Computed values

## potassium lanthanum chromium oxide KLaCrO4 in #107
GGA-PBE results
heat of formation: -2.38 eV/atom